* cubic perovskite SrTiO3, +1% uniaxial strain along [110]: rSCAN energy relative to the unstrained structure 0.953 meV atom⁻¹, uniaxial normal stress (compression negative) 2.970 GPa
* ordered Hg0.5Zn0.5Te (P3m1): SevenNet-0 (machine-learned potential) average volume per atom 33 Å3/atom
* YScN2 (I41/amd): PET-OMat-S+D3(BJ) (machine-learned potential) elastic tensor component C44 132.5 GPa, Poisson's ratio ν_H in the Hill approximation 0.194, polycrystalline longitudinal sound velocity 8.248 km/s, polycrystalline transverse sound velocity 5.081 km/s, elastic-constant Debye temperature T_D 712.5 K
* B2 TiRu (Pm-3m), -0.8% biaxial strain in the (110) plane: GGA-PBEsol (remark: without LO-TO splitting) highest-frequency Γ mode without LO–TO splitting 238 cm-1
* Nb2CN (P-3m1), P-3m1 order with 25% unlike pairs: r²SCAN (remark: doubtful: it includes the strain energy of another functional's geometry) relative energy vs. the P-3m1 ordering with 8% heteroatomic pairs -21.29 meV atom⁻¹
* TaV2MoO6 (R3), -1% uniaxial strain along [0001]: GGA-PBEsol near-Fermi-level density of states (DOS, window half-width ≈ 0.2 eV) 0.439 states/eV per atom, spin polarization near E_F 76.43 %, largest local spin magnetic moment μ_spin 1.488 μ_B
* ordered Al0.5Ga0.5N (P3m1), -1% biaxial strain in the (11-20) plane: HSE06@PBE calculated E_gap 4.3 eV
* ZnPbO2 (P4mm), -3% uniaxial strain along [100]: rev-vdW-DF2 energy relative to the unstrained structure 0.404 meV atom⁻¹, uniaxial normal stress (compression negative) -0.325 GPa
* Sn3STe2 (I4/mmm): rSCAN average volume per atom 30 Å3/atom
* SnZnO2 (P4mm): optB88-vdW (remark: doubtful: the cell is unstable against strain in DFT) elastic tensor component C44 5.88 GPa, Poisson's ratio ν_H in the Hill approximation 0.331
* C14 TaCo2 (P63/mmc), no spin: GGA-PBE unit-cell parameter a 4.750 Å, lattice constant c 7.753 Å, mass density 13.10 g/cm^3, mean NN distance 2.501 Å [measured: TaCo2 (α, MgZn2 type, P63/mmc): a = 4.797, c = 7.827 Å (X-ray diffraction), density 12.73 g/cm³ (X-ray density, X-ray diffraction)]
* Ti4Cr2CN (P-3m1): PET-OMat-S (machine-learned potential) lowest ω_opt(Γ) (< 0 if imaginary) 45.02 cm-1